Computed values

r²SCAN run on Ta2MoC3(130) slab (Immm, #71) finished: work function = 3.92 eV